TiSi2 [Fddd, no. 70], Br trapped at a vacancy of Ti, Br coordinated by 4 Ti and 10 Si, one Si displaced from its lattice site onto the Ti sublattice | r2SCAN | shortest bromine-titanium distance 2.53 Å | shortest bromine-silicon distance 2.77 Å | d(Br–V_Si) with the vacancy at the nearest ideal Si site 0.02 Å